Simulation summary

Task: estimate the r2SCAN result for Zr4CN3 (#156).
Answer: total magnetic moment per atom 0.00 μ_B/atom

Task: estimate the r2SCAN result for Zr2ThGeO8 (#5).
Answer: total magnetic moment per atom 0.00 μ_B/atom

Q: What does r²SCAN+rVV10 give for cubic tripotassium bismuthide?
A: The total magnetic moment per atom is 0.00 μ_B/atom.

Task: estimate the r2SCAN result for AlSI (#198).
Answer: total magnetic moment per atom 0.00 μ_B/atom

Q: What does r2SCAN give for ordered Ge0.75Si0.25 (#115)?
A: The total magnetic moment per atom is 0.00 μ_B/atom.

Q: What does HSE06 give for TaGaN2 (#160)?
A: The total magnetic moment per atom is 0.00 μ_B/atom.

Task: estimate the r2SCAN result for Fe6Ta4TiSb5 (#82) (remark: the magnetic order is undecided).
Answer: total magnetic moment per atom 0.06 μ_B/atom

Task: estimate the r²SCAN+rVV10 result for ordered Mg0.5Cd0.25Zn0.25Se (#121).
Answer: total magnetic moment per atom 0.00 μ_B/atom